Calculated properties

Task: estimate the r2SCAN ΔSCF result for an O atom (neighbours Ga at 1.82 Å (which has 4 O), Ga at 1.88 Å (4 O), In at 2.22 Å (6 O); 1.54 Å from the defect) at an O vacancy holding one H (charge +1; as H on metal; the missing O was bonded to 2 Ga and 1 Zn; nearest metals Ga at 1.8 Å, Ga at 2.0 Å, Zn at 2.7 Å, Zn at 2.9 Å and Zn at 3.2 Å) in amorphous InGaZnO4 (cooled at 3 K/ps) (remark: not checked against measurements; a learned potential made the glass; without the cell's charged background, about 0.2 eV higher per unit of positive charge).
Answer: O 1s BE shift vs. mean O BE of the defect-free film 0.60 eV

Task: estimate the r2SCAN-D4//ωB97X-D3(BJ) result for a reaction intermediate along the gas-phase insertion pathway from MoO$_{2}$Br$_{2}$ and SiH$_{2}$ to MoO$_{2}$(SiH$_{2}$Br)Br (singlet, both breaking and forming bonds present) (remark: not checked against measurements).
Answer: enthalpy at 298 K with respect to the infinitely separated reactants -195.5 kJ mol⁻¹

Q: What does rev-vdW-DF2 give for S-substitutional Ag in freestanding ML 2H-WS$_{2}$?
A: The most stable charge state for E$_{F}$ at midgap is 0.00 e.

Q: What does RPBE give for the (112)[1-10] symmetric tilt grain boundary in θ-CuAl2 (remark: not checked against measurements; a lower structure may exist)?
A: The work of separation per unit area is 1.83 J/m2.

Task: estimate the ωB97M-V/C-PCM//B3LYP-D4 result for the aqueous cleavage of the Si-C bond of Si(OH)2F-CH2SiH3 (a cluster model of SiC or SiCO) by HF (3 further explicit waters, etchant at 1 mol/L, an alternative to the lowest path found, associative path) (remark: this method missed its lab check).
Answer: activation free energy at 25 °C (largest rise from the reactants or any earlier minimum) 160.0 kJ mol⁻¹

Q: What does ωB97M-V//ωB97X-D3(BJ) give for gaseous Ga(iPr)2 (name: diisopropylgallium)?
A: The Ga 4p character of the excess-electron orbital in the relaxed anion is 42 %, the Ga 4s character of the excess-electron orbital in the relaxed anion is 24 %, the C 2p character of the excess-electron orbital in the relaxed anion is 19 %, the H 1s character of the excess-electron orbital in the relaxed anion is 6 %, the portion of the geometry-optimised anion's extra-electron orbital falling outside the shells occupied in the free atoms is 5 % and the root-mean-square (RMS) radius of the orbital occupied by the extra electron in the geometry-optimized anion is 2.2 Å.

Q: What does HSE06-D3//r2SCAN+rVV10 give for HBr adsorbed on the hydroxylated (10$\bar{1}$0) surface of wurtzite ZnO carrying 3.0 terminal OH, 3.0 bridging OH and 3.0 H$_{2}$O per nm² (coverage 0.75 per nm², reacted: split into Br (unbound) and H (on O), 1 Br-H bond opened) (remark: not checked against measurements)?
A: The reactive adsorption energy relative to the gas-phase molecule (negative = exothermic) is -1.48 eV.

Q: What does LAK on r2SCAN geometries give for an O atom (bonded to 2 Ga and 1 Zn at 1.83 to 1.90 Å) in amorphous multicomponent oxide with In, Ga and Zn cations in a mole ratio of 1:2:1 (defect-free quenched configuration #4) (remark: such values missed their lab check; a learned potential made the glass)?
A: The ¹⁷O C_Q is 5.19 MHz.

Q: What does ωB97M-V//ωB97X-D3(BJ) give for the gas-phase reaction Hf(N(CH3)2)3Cp + cyclo[NHSiH2NHSiH2] → Hf(cyclo[NSiH2NHSiH2])(N(CH3)2)3 + CpH (second reactant: a molecular model of a silazane ring of two Si; surface modeled: silicon nitride) (remark: not checked against measurements; a structure keeps a stray imaginary mode)?
A: The enthalpic barrier at 298 K from infinitely separated reactants along the singlet reaction path is 102.5 kJ mol⁻¹.

Q: What does RPBE give for Si segregant at the coincidence interface between Cu(111) and β-Si$_{3}$N$_{4}$(0001) (1 solute per 0.50 nm², 9:1 surface unit cell match, twist angle 0°, Si$_{3}$N$_{4}$ strain -0.3% and -0.3%) (remark: not checked against measurements; an idealized interface, with no sites tried inside the Si3N4)?
A: The energy change on moving the solute from a substitutional site in bulk Cu to the most stable segregation site is -0.35 eV.

Q: What does ωB97M-V//PBE0-D3(BJ) give for the gas-phase reaction ZnCl(NHEt) → ZnCl + NHEt (remark: not checked against measurements)?
A: The enthalpy of bond dissociation at 298 K is 309.4 kJ mol⁻¹, the Δ$_{r}$G (298 K, 1 bar) is 264 kJ mol⁻¹, the Δ$_{r}$G (500 K, 1 bar) is 231 kJ mol⁻¹ and the Δ$_{r}$G (700 K, 1 bar) is 198 kJ mol⁻¹.

Q: What does HSE06-D3(BJ)//r2SCAN+rVV10 give for the reaction [C4H12NSi]* + Mo(MeCp)(CO)2(NO) → [C4H12NSi]Mo(MeCp)(CO)(NO)* + CO (Mo(MeCp)(CO)2(NO) = dicarbonyl(methylcyclopentadienyl)(nitrosyl)molybdenum) at a full inhibitor layer of bis(dimethylamino)dimethylsilane (bound by SiMe2(NMe2)2 + H* → SiC4H12N* + C2H7N; 1.8 per nm²) on amorphous Al$_{2}$O$_{3}$ with 7.2 OH/nm² (1.11 nm² surface unit cell) (remark: not checked against measurements; an unconfirmed saddle; one patch of a glass that a learned potential made; the slab has a lower form)?
A: The E$_{TS}$ relative to the separated reactants is 1.42 eV and the transition-state energy relative to the adsorbed state is 2.09 eV.